* h-BN, complex of a Be-on-B substitution and a Be-on-B substitution, at the measured lattice, charge -1, spin 1/2, about C2 symmetry, nucleus: N with 3 B at 1.43 to 1.47 Å, 2.44 Å from the atom with the most spin, mean of 2 alike: PBEsol on HSE06 geometries isotropic ¹⁴N hfcc 2.24 MHz, ¹⁴N dipolar HFCC A_dip (A∥ = A_iso + 2A_dip) 1.87 MHz, N↑ − N↓ in the atom's Voronoi cell 0.033 electrons
* Si dangling bond with three N back-bonds where B replaces the Si, near the Si3N4/Al0.25Ga0.75N interface on the polar faces, 5.1 Å into the amorphous Si3N4 from interface 2, the N face, (000-1), of Al0.25Ga0.75N against Si3N4: DFT (r2SCAN) (remark: one site in one model; not checked against measurements) passivation reaction energy (negative if exothermic) exchanging atoms with α-rhombohedral B and Si (Fermi level at mid-gap of Al0.25Ga0.75N) -1.35 eV
* W in Pm-3n, no. 223, vacancy-mediated migration of Ag, on W's site, paired with a vacancy of W: PBEsol on r2SCAN geometries (remark: the same calculation in r2SCAN missed its lab check on differences between solutes) diffusion activation energy at the equilibrium vacancy concentration 6.48 eV, extrinsic diffusion activation energy (fixed vacancy concentration) 2.73 eV
* SiO2(101) (α-cristobalite, 4.9 single silanols/nm²), reaction O-Hf(OiPr)3* → O-Hf(OH)(OiPr)2* + MeCH=CH2 (alkene elimination; following O-H* + Hf(OiPr)4 → O-Hf(OiPr)3* + iPrOH; the grafted Hf is bonded to one O and one OH of the surface), 1.63 nm² cell: transition-state theory on rev-vdW-DF2//r2SCAN+rVV10 (remark: not checked against measurements) log₁₀(k/s⁻¹) for barrier crossing at 100 °C -6.1, log₁₀(k/s⁻¹) for barrier crossing at 200 °C -2.2, log₁₀(k/s⁻¹) for barrier crossing at 300 °C 0.4, log₁₀(k/s⁻¹) for barrier crossing at 400 °C 2.3
* bare β-Ga2O3(010), O atom (bonded to H and C, and to Ga of the surface; donating an H bond to O) of intact adsorbed EtOH, coverage 0.73 per nm²: PBEsol ΔSCF on r2SCAN+rVV10 geometries (remark: not checked against measurements; the surface is metastable, as it has a lower form) O 1s core-level binding-energy shift from O bonded to H and C in ethanol vapor -0.05 eV
* excess In atom in non-crystalline Ni50Zr50, relaxed from the largest voids, mean over sites: RPBE on r2SCAN geometries (remark: not checked against measurements; a learned potential made the glass) solution energy with respect to elemental bulk In 0.18 eV, transition-state solution energy for the easiest hop, relative to bulk indium 1.32 eV
* 4H-SiC in P6_3mc, no. 186, complex of a Ti-on-Si substitution and interstitial C, 4H polytype, charge -1, spin 1/2, on the quasi-cubic site of Si, about Cs symmetry, nucleus: C with 4 Si at 1.83 to 1.90 Å, 2.61 Å from the atom with the most spin, mean of 2 alike: hybrid DFT (HSE06) isotropic ¹³C hyperfine coupling constant 23.9 MHz, axial component b of the carbon-13 hyperfine tensor (A∥ = a + 2b) 2.33 MHz, N↑ − N↓ in the atom's Voronoi cell 0.024 electrons, local s-channel spin population (PAW-sphere projection) 0.004 electrons, local p-channel spin population (PAW-sphere projection) 0.010 electrons
* ethylcyclopentadienyl elimination from surface-bound Al(CH3CH(CH2)CH3)2(EtCp) to Al(CH3CH(CH2)CH3)2* + EtCp* on the Al/Ru-terminated (110) surface of RuAl: harmonic transition-state theory on r2SCAN+rVV10//rev-vdW-DF2 (remark: the same calculation in rev-vdW-DF2 missed its lab check on barriers; the slab's lower magnetic state isn't used) lg(k_rev/s⁻¹) at 300 °C, site-normalised, unit coverages 6.3, log10 of the reactive sticking coefficient at 300 °C 0.0
* SiH2I2/NbSi2(10-12) (Si-terminated, Si precoverage 13.7 nm⁻²), 1.53 nm² cell: optB88-vdW//rev-vdW-DF2 (remark: the same calculation in rev-vdW-DF2 missed its lab check on clean surfaces; the layer has a lower arrangement that the search missed) chemisorption or physisorption energy (negative if bound) -0.77 eV
* amorphous In-Ga-Zn oxide (In:Ga:Zn = 3:2:1), In atom (bonded to 5 O; 3.46 Å from the defect) at an O vacancy holding one H (charge +1; as H on metal; the missing O was bonded to 1 In, 1 Ga and 2 Zn; nearest metals In at 2.0 Å, Zn at 2.1 Å, Zn at 2.3 Å, Ga at 2.5 Å and In at 3.6 Å): HSE06 on r2SCAN geometries (remark: such values missed their lab check, which had only other elements; a learned potential made the glass; includes a lasting rearrangement of the glass) indium-115 quadrupolar coupling C_Q -201 MHz
* clean β-Si3N4(0001) surface, surface Si atom (bonded to 3 N, and to C of the adsorbate; 0.2 Å below the adsorbate-free surface's top heavy atom) beside reacted dicobalt hexacarbonyl tert-butylacetylene (split into C12H9Co2O6 (on N and Si) and H (on N)), coverage 0.67 per nm²: HSE06 ΔSCF on r2SCAN+rVV10 geometries (remark: its lab check passed, but had no case like this; the surface is metastable, as it has a lower form; other products may be lower) E_B(Si 2p3/2) (adsorbate-free surface E_vac = 0, calibrated to one experimental line) 107.27 eV, binding energy offset of the silicon 2p3/2 photoemission peak from the substrate's own peak 0.46 eV
* In-Ga-Zn oxide (amorphous, 2:3:1 metal atomic ratio), O atom (neighbours Ga at 1.82 Å (which has 4 O), Ga at 1.87 Å (4 O), Ga at 2.00 Å (4 O); 2.47 Å from the defect) at an O vacancy holding one H (charge -1; as H on metal; the missing O was bonded to 1 In, 2 Ga and 1 Zn; nearest metals In at 1.6 Å, Ga at 2.0 Å, Ga at 2.1 Å, Zn at 2.7 Å and Ga at 3.5 Å): DFT (r2SCAN) (remark: not checked against measurements; a learned potential made the glass; it may ionize in a larger cell; metals trap two of the electrons, and in HSE06 such forms are almost never as stable as charge +1; without the cell's charged background, about 0.2 eV higher per unit of positive charge; with the core hole its sign may differ) initial-state O 1s binding energy relative to the average for oxygen in the defect-free film 0.19 eV, defect-induced initial-state shift in the O 1s binding energy of the same atom -0.63 eV